Computed values

Nb$_{3}$K$_{4}$O$_{10}$(001) slab (I4/mmm, No. 139) by r2SCAN → surface formation energy 0.22 J/m²
Cu3AsTe4 (I-42m) by r2SCAN+rVV10 → enthalpy of formation -0.04 eV/atom
Be$_{2}$GeSiP$_{4}$ (I$\bar{4}$, No. 82) by r2SCAN+rVV10 → density 2.97 g cm⁻³, energy above the convex hull of competing phases 0 meV atom⁻¹, atomization energy per atom 4.25 eV/atom
Ni$_{4}$Si (Cmmm, No. 65) by r2SCAN → enthalpy of formation -0.32 eV/atom